trisilylamine adsorbed on bare monoclinic ZrO2(-111), adsorbed as the whole molecule, 0.75 per square nanometre by r2SCAN+rVV10 (remark: at best metastable, as a reacted form is lower in r2SCAN+rVV10) → shortest N-Zr bond length between adsorbate and surface 2.37 Å, shortest H-Zr bond length between adsorbate and surface 2.16 Å, shortest Si-O bond length between adsorbate and surface 1.72 Å, maximum adsorption-induced Si–N bond length change 0.200 Å, maximum adsorption-induced Si–H bond length change 0.097 Å